antifluorite Rb2Te (space group Fm-3m) by r2SCAN => average volume per atom 52 Å^3/atom
TaWN (space group P3m1) by PBEsol => average volume per atom 13 Å^3/atom